Simulation summary

r²SCAN predicts that SrAg₂Al₂ [P4/nmm] has a C11 of 102 GPa, a C12 of 27.5 GPa, a C13 of 57.9 GPa, a C33 of 81.4 GPa, a C44 of 30.2 GPa and a C66 of 22.4 GPa. r²SCAN gives GdNbO₄ (gadolinium orthoniobate) [P2/c] a C44 of 63.6 GPa, a C55 of 59.4 GPa, a C66 of 64.6 GPa, a C15 of 19.7 GPa, a C25 of -0.5 GPa and a C35 of -2.5 GPa. r²SCAN gives Nb₃Al₂C [P4₁32] a C11 of 345 GPa, a C12 of 127 GPa and a C44 of 134 GPa. r2SCAN+U predicts that Bi3Mn2O7 [P21] has a C11 of 96.3 GPa, a C12 of 14.9 GPa, a C13 of 32.2 GPa, a C22 of 66.6 GPa, a C23 of 47.3 GPa and a C33 of 119 GPa. r2SCAN+rVV10 predicts that V₂O₅ (vanadia) [P2₁/c] has a C46 of -4.6 GPa. r²SCAN predicts that Y₄CuZn [P4/mmm] has a C11 of 106 GPa, a C12 of 26.9 GPa, a C13 of 36.8 GPa, a C33 of 81.8 GPa, a C44 of 38.3 GPa and a C66 of 25.1 GPa. r2SCAN+rVV10 predicts that CsSnS₃ [P1̄] has a C24 of 5.0 GPa, a C25 of -1.3 GPa, a C26 of -1.3 GPa, a C34 of -4.2 GPa, a C35 of 4.0 GPa and a C36 of 0.6 GPa. r²SCAN predicts that LuB4 [P4/mbm] has a C11 of 472 GPa, a C12 of 90.8 GPa, a C13 of 27.1 GPa, a C33 of 455 GPa, a C44 of 87.9 GPa and a C66 of 120 GPa. r²SCAN gives Fe₇Si [I4/mmm] a C11 of 315 GPa, a C12 of 57.7 GPa, a C13 of 148 GPa, a C33 of 217 GPa, a C44 of 112 GPa and a C66 of 37.1 GPa. r2SCAN+rVV10 predicts that C₈H₁₂BrN₃O₃S [P2₁] has a C11 of 19.4 GPa, a C12 of 16.1 GPa, a C13 of 14.3 GPa, a C22 of 33.5 GPa, a C23 of 13.2 GPa and a C33 of 26.0 GPa. r2SCAN+U predicts that hexagonal strontium nickelate [P6₃/mmc] (remark: elastically unstable) has a C11 of 193 GPa, a C12 of 63.1 GPa, a C13 of 40.6 GPa, a C33 of 290 GPa and a C44 of -14.9 GPa. r²SCAN gives Li8Nb2O9 [P-1] a C44 of 87.8 GPa, a C55 of 48.7 GPa, a C66 of 73.9 GPa, a C14 of 8.4 GPa, a C15 of 4.3 GPa and a C16 of 0.6 GPa. r²SCAN predicts that LaRhAuAl₂ [P4/nmm] has a C11 of 189 GPa, a C12 of 75.0 GPa, a C13 of 79.9 GPa, a C33 of 147 GPa, a C44 of 43.6 GPa and a C66 of 51.2 GPa. r2SCAN+U predicts that Fe₃O₂(BO₃) [Pbam] has a C11 of 294 GPa, a C12 of 126 GPa, a C13 of 119 GPa, a C22 of 343 GPa, a C23 of 113 GPa and a C33 of 229 GPa. r²SCAN gives Ca₂CuSi₃ [Fmmm] a C11 of 205 GPa, a C12 of 21.4 GPa, a C13 of 45.5 GPa, a C22 of 110 GPa, a C23 of 20.8 GPa and a C33 of 206 GPa. r2SCAN+U gives NiScF5 [C2/c] a C46 of -6.1 GPa. r²SCAN predicts that B2 HfPd has a C11 of 184 GPa, a C12 of 152 GPa and a C44 of 41.8 GPa. r²SCAN gives Ba₂Pd₆InGe [C2/m] a C11 of 110 GPa, a C12 of 60.2 GPa, a C13 of 57.5 GPa, a C22 of 107 GPa, a C23 of 55.5 GPa and a C33 of 106 GPa. r²SCAN predicts that BaCrThN₄ [P2₁/m] has a C11 of 169 GPa, a C12 of 40.8 GPa, a C13 of 46.1 GPa, a C22 of 118 GPa, a C23 of 44.2 GPa and a C33 of 126 GPa. r²SCAN predicts that Ti₂CoIr₂AgAl₂ [P4̄m2] has a C11 of 322 GPa, a C12 of 97.8 GPa, a C13 of 166 GPa, a C33 of 250 GPa, a C44 of 115 GPa and a C66 of 49.7 GPa. r2SCAN+U gives A-site-ordered BaYMn₂O₆ [C2/m] a C11 of 236 GPa, a C12 of 141 GPa, a C13 of 119 GPa, a C22 of 254 GPa, a C23 of 125 GPa and a C33 of 240 GPa. r²SCAN predicts that Ta5Nb2Pt [C2/m] has a C11 of 311 GPa, a C12 of 166 GPa, a C13 of 157 GPa, a C22 of 316 GPa, a C23 of 160 GPa and a C33 of 281 GPa. r2SCAN+rVV10 gives Ba₃Ag₂S₄ [C2/m] a C44 of 18.2 GPa, a C55 of 30.6 GPa, a C66 of 27.8 GPa, a C15 of -4.9 GPa, a C25 of 5.0 GPa and a C35 of -2.7 GPa. r2SCAN+U+rVV10 gives CsNaFe2I8 [P-3] a C11 of 21.6 GPa, a C12 of 9.0 GPa, a C13 of 7.2 GPa, a C33 of 19.7 GPa, a C44 of 5.9 GPa and a C14 of 0.6 GPa. r²SCAN gives BaSi₇P₁₀ [P1] a C45 of -6.3 GPa, a C46 of 6.2 GPa and a C56 of -7.4 GPa. r2SCAN+U predicts that K₂NiF₆ (dipotassium hexafluoronickelate) [Fm3̄m] has a C11 of 41.0 GPa, a C12 of 17.4 GPa and a C44 of 13.9 GPa. r2SCAN+rVV10 predicts that LaY₄As₅ [C2/m] has a C46 of -15.6 GPa. r2SCAN+rVV10 gives Rb₂(C₆HO₄Cl₂)₂(C₆H₂O₄Cl₂)·6H₂O [P1̄] a C24 of 2.5 GPa, a C25 of -0.4 GPa, a C26 of 2.3 GPa, a C34 of 0.7 GPa, a C35 of -0.7 GPa and a C36 of 1.3 GPa. r²SCAN gives Hf₃Cu₂Al₇ [R3̄m] a C11 of 246 GPa, a C12 of 60.5 GPa, a C13 of 75.3 GPa, a C33 of 253 GPa, a C44 of 93.8 GPa and a C14 of -2.0 GPa. r2SCAN+U gives MnFe₂(PO₄)₃ [C2/c] a C11 of 160 GPa, a C12 of 91.4 GPa, a C13 of 62.0 GPa, a C22 of 261 GPa, a C23 of 99.6 GPa and a C33 of 172 GPa. r²SCAN gives Ca2MgSbO6 [P21/c] a C44 of 65.1 GPa, a C55 of 59.3 GPa, a C66 of 52.5 GPa, a C15 of -0.3 GPa, a C25 of 0.7 GPa and a C35 of 6.4 GPa. r²SCAN predicts that PuO(AsO4) [C2/c] has a C11 of 165 GPa, a C12 of 23.5 GPa, a C13 of 71.7 GPa, a C22 of 23.3 GPa, a C23 of 11.6 GPa and a C33 of 151 GPa.